## SnP (I4mm, tetragonal)
r2SCAN meta-GGA results
total magnetic moment per atom: 0.00 μB/atom

## Ca$_{2}$HfO$_{4}$ (Pbam, orthorhombic)
HSEsol results
total magnetic moment per atom: 0.00 μB/atom

## orthorhombic inverse perovskite Ca$_{3}$SiO (Pnma, orthorhombic)
HSE06 hybrid DFT results
total magnetic moment per atom: 0.00 μB/atom

## Hg3Mo8Se16 (P-3m1)
r2SCAN+rVV10 results
total magnetic moment per atom: 0.00 μB/atom

## Fe$_{2}$PtGa (F$\bar{4}$3m, cubic)
r2SCAN meta-GGA results
total magnetic moment per atom: 1.39 μB/atom

## Mg3SbN (Pm-3m)
r2SCANh results
total magnetic moment per atom: 0.00 μB/atom

## SnICl (Pmmn, orthorhombic)
rev-vdW-DF2 results
total magnetic moment per atom: 0.00 μB/atom

## Sr5Mg24Ge18 (Cmmm)
r2SCAN meta-GGA results
total magnetic moment per atom: 0.00 μB/atom

## Pd$_{5}$Se$_{4}$ (P4$_{2}$/m, tetragonal)
r2SCAN meta-GGA results
total magnetic moment per atom: 0.00 μB/atom

## ZrTa2SnC2 (R-3m)
r2SCAN meta-GGA results
total magnetic moment per atom: 0.00 μB/atom

## BiCuS$_{2}$ (P3m1, trigonal)
r2SCAN meta-GGA results
total magnetic moment per atom: 0.00 μB/atom

## Ca$_{2}$OSe (Pmmn, orthorhombic)
r2SCAN meta-GGA results
total magnetic moment per atom: 0.00 μB/atom

## ZnP$_{2}$I (P2$_{1}$/c, monoclinic)
r2SCAN meta-GGA results
total magnetic moment per atom: 0.00 μB/atom

## CeCoSi2 (Cmcm)
r2SCAN meta-GGA results
remark: the magnetic order is undecided
total magnetic moment per atom: 0.00 μB/atom

## MgGeS$_{2}$ (R$\bar{3}$m, rhombohedral)
r2SCAN meta-GGA results
total magnetic moment per atom: 0.00 μB/atom

## SrAlGeH (P3m1)
r2SCAN meta-GGA results
total magnetic moment per atom: 0.00 μB/atom

## Lu2O2Se (I4/mmm)
r2SCAN+rVV10 results
total magnetic moment per atom: 0.00 μB/atom

## Rh$_{2}$In$_{2}$Sn (P3m1, trigonal)
DFT (PBEsol) results
total magnetic moment per atom: 0.00 μB/atom

## Ir$_{2}$Au$_{4}$Be$_{3}$ (I4/mmm, tetragonal)
r2SCAN meta-GGA results
total magnetic moment per atom: 0.00 μB/atom

## Rb$_{2}$LiAlAs$_{2}$ (P$\bar{4}$m2, tetragonal)
HSE06+D3 results
total magnetic moment per atom: 0.00 μB/atom

## W$_{3}$Co$_{2}$C (P4$_{1}$32, cubic)
r2SCAN meta-GGA results
total magnetic moment per atom: 0.54 μB/atom

## V2Ru3Te (I4/mmm)
r2SCAN meta-GGA results
total magnetic moment per atom: 0.00 μB/atom

## CsNaLiGaAs$_{2}$ (Pbcm, orthorhombic)
HSE06+D3 results
total magnetic moment per atom: 0.00 μB/atom

## GeB$_{4}$O$_{7}$ (P2/c, monoclinic)
r2SCAN meta-GGA results
total magnetic moment per atom: 0.00 μB/atom

## AgGeTeO$_{6}$ (C2, monoclinic)
r2SCAN meta-GGA results
total magnetic moment per atom: 0.00 μB/atom

## TiNb3S6 (P63/mcm)
r2SCAN+rVV10 results
remark: the magnetic order is undecided
total magnetic moment per atom: 0.10 μB/atom

## NdNiSi (P4/nmm, tetragonal)
r2SCAN+rVV10 results
remark: 4f moments left out
total magnetic moment per atom: 0.00 μB/atom

## TiAs$_{2}$O$_{7}$ (C2, monoclinic)
r2SCAN meta-GGA results
total magnetic moment per atom: 0.00 μB/atom

## Tl2TeCl6 (Fm-3m)
r2SCAN+rVV10 results
total magnetic moment per atom: 0.00 μB/atom

## LaYN2 (Pna21)
r2SCAN meta-GGA results
total magnetic moment per atom: 0.00 μB/atom

## Co$_{5}$Rh$_{6}$Si (P4/mmm, tetragonal)
r2SCAN meta-GGA results
total magnetic moment per atom: 1.31 μB/atom

## RbNa$_{6}$Zn$_{8}$InF$_{24}$ (R3, rhombohedral)
r2SCAN+rVV10 results
total magnetic moment per atom: 0.00 μB/atom